Simulation summary

[r²SCAN+U] orthorhombic HoCrO3, (301) surface (remark: may be polar): specific surface energy = 1.96 J m⁻²
[r²SCAN] Mg4P6ON12 [I-43m, #217], (100) surface: specific surface energy = 2.19 J m⁻²
[r²SCAN] CoZnInGa [P4_2nm, #102], (211) surface, no spin: specific surface energy = 1.26 J m⁻²
[r²SCAN+rVV10] NO2F [Cmc2_1, #36], (111) surface (remark: may be polar): specific surface energy = 0.18 J m⁻²
[r²SCAN] LuBN2 [P2_1, #4], (001) surface: specific surface energy = 1.66 J m⁻²
[GGA-PBEsol] BaAg8 [Imm2], (013) surface: specific surface energy = 0.75 J m⁻²
[r²SCAN] SrZn2Sb2 [P-3m1, #164], (01-11) surface: specific surface energy = 0.33 J m⁻²
[r²SCAN] monazite-type SrCrO4, (010) surface, no spin: specific surface energy = 0.38 J m⁻²
[r²SCAN] Heusler Ru2TiAl [Fm-3m, #225], (331) surface: specific surface energy = 2.68 J m⁻²
[r²SCAN+rVV10] NbON [Pbca, #61], (211) surface: specific surface energy = 1.56 J m⁻²
[r²SCAN] Cs4Pt3S5 [R-3c, #167], (0001) surface: specific surface energy = 0.12 J m⁻²
[r²SCAN] CrV3N4 [P-6m2, #187], (30-31) surface, no spin: specific surface energy = 3.05 J m⁻²
[r²SCAN] CoSb3 [Im-3, #204], (301) surface, no spin (remark: may be polar): specific surface energy = 1.04 J m⁻²
[r²SCAN+rVV10] BaB2Se6 [Cmce, #64], (001) surface: specific surface energy = 0.15 J m⁻²
[r²SCAN] CaTiO3 [R-3, #148], (2-1-13) surface: specific surface energy = 0.98 J m⁻²
[r²SCAN] LaB3O6 [P2_1/c, #14], (10-1) surface: specific surface energy = 1.06 J m⁻²
[r²SCAN+rVV10] BiInSe3 [R3m, #160], (0001) surface: specific surface energy = 0.16 J m⁻²
[r²SCAN+rVV10] SOF2 [P2_1, #4], (11-1) surface: specific surface energy = 0.21 J m⁻²
[r²SCAN+rVV10] Cs2RbO [P-3m1, #164], (01-13) surface (remark: perhaps lowered by a distortion): specific surface energy = 0.10 J m⁻²
[r²SCAN+rVV10] Tb2CoGeO6 [P2_1/c, #14], (11-2) surface: specific surface energy = 1.64 J m⁻²
[r²SCAN] Cs2Zn2(SO4)3 [P2_13, #198], (110) surface (remark: perhaps lowered by a distortion): specific surface energy = 0.42 J m⁻²
[GGA-PBEsol] Li2Ag [P6/mmm, #191], (11-20) surface: specific surface energy = 0.70 J m⁻²
[r²SCAN] SrCdSn2O6 [P-1, #2], (001) surface: specific surface energy = 0.64 J m⁻²
[r²SCAN] InSn2Te2Se [Imm2], (141) surface: specific surface energy = 0.21 J m⁻²